First-principles data

monoclinic Ba8MgZn2 (C2/m) / DFT-r2SCAN / average QTAIM atomic volume of Ba: 42.7 Å^3 / average QTAIM atomic volume of Mg: 67.4 Å^3 / average QTAIM atomic volume of Zn: 54.7 Å^3
LiSrBO3 (P21/c) / r2SCAN shifted to the HSE06 gap / absorption threshold for vertical transitions at α = 1 μm⁻¹: 7.12 eV / theoretical offset of the absorption onset above the band gap: 0.89 eV / absorption threshold for vertical transitions at α = 10 μm⁻¹: 7.78 eV / absorption coefficient at 589 nm from direct transitions: 0.00 per μm / ideal PCE at 0.5 μm absorber thickness (direct transitions only): 0.0 %
MnAg2Au (Pmm2) / DFT-r2SCAN / principal component of the electric field gradient at the manganese site: 0.66 ×10²¹ V/m² / Mn quadrupolar asymmetry parameter ηQ: 0.43 / size of the Mn NMR quadrupolar coupling CQ: 5.30 MHz / Mn NQR frequency ν_NQR (highest line): 1.54 MHz
tetragonal KCuAsO4 (I-4) / DFT-r2SCAN / shortest As–O bond length: 1.70 Å / shortest Cu–O bond length: 1.94 Å / shortest K–O bond length: 2.65 Å
Nb3Rh3Ir2 (Pmmm) / DFT-r2SCAN / enthalpy of formation: -0.56 eV per atom
tetragonal BaAu2Al2 (I4/mmm) / DFT-r2SCAN / Re(ε) at 633 nm: -5.1 / imaginary part of the dielectric constant at a wavelength of 633 nm: 25
cubic ZrIrCu4 (F-43m) / DFT-r2SCAN / ε″ (interband, 3 eV): 17 / ε″ (interband, 5 eV): 7.9
LaCu10Ag (Pmmm) / DFT-r2SCAN / La 5d PDOS at EF (states/eV/La atom): 0.76 / La 4f PDOS at EF (states/eV/La atom): 0.072 / Cu 3d PDOS at EF (states/eV/Cu atom): 0.082 / Ag 4d PDOS at EF (states/eV/Ag atom): 0.023
monoclinic Ca4RuGa (C2/c) / DFT-r2SCAN / average QTAIM atomic volume of Ca: 17.3 Å^3 / average QTAIM atomic volume of Ru: 36.5 Å^3 / average QTAIM atomic volume of Ga: 57.5 Å^3
orthorhombic ZrIn2 (Cmmm) / DFT-r2SCAN / absorption cross section per unit volume of a small sphere in water from 400 to 700 nm: 12 μm²/μm³ / absorption cross section per unit volume of a small sphere in water from 700 to 1350 nm: 4.8 μm²/μm³
monoclinic In3SbS6 (P2_1/m) / r2SCAN+rVV10 / theoretical aV (lowest direct gap): 0.02 eV / hydrostatic bulk modulus: 31.0 GPa
monoclinic Rb2SrThO4 (P2/m) / r2SCAN shifted to the HSE06 gap / long-wavelength refractive index: 1.80 / high-frequency dielectric constant: 3.25 / index of refraction at 589 nm: 1.83 / birefringence Δn at long wavelengths: 0.068 / Δn at 589 nm: 0.073 / reciprocal dispersive power: 39
orthorhombic Ta3Nb3W2 (Pmmm) / DFT-r2SCAN (remark: metallic, and in good metals electrons carry most of the heat) / Pugh ratio (K/G): 4.12 / longitudinal acoustic velocity: 4.50 km/s / transverse elastic wave velocity vt: 1.93 km/s / average sound velocity: 2.18 km/s / Debye temp.: 250 K / amorphous limit of the lattice thermal conductivity: 0.69 W/m·K
tetragonal Sr2Ni3CuAs4 (P-4m2) / DFT-r2SCAN / number of electrons in occupied 4p states per As atom: 4.1 / DOS-weighted average of E − EF over occupied As 4p states: -3.66 eV
orthorhombic Rb2LiFeAs2 (Ibam) / r2SCAN+rVV10 / shortest Fe–As bond length: 2.46 Å / shortest Li–As bond length: 2.70 Å / shortest Rb–As bond length: 3.42 Å
monoclinic AgCuGaF6 (C2/c) / r2SCAN+U / average QTAIM atomic volume of Ag: 20.3 Å^3 / average QTAIM atomic volume of Cu: 9.0 Å^3 / average QTAIM atomic volume of Ga: 6.5 Å^3 / average QTAIM atomic volume of F: 14.2 Å^3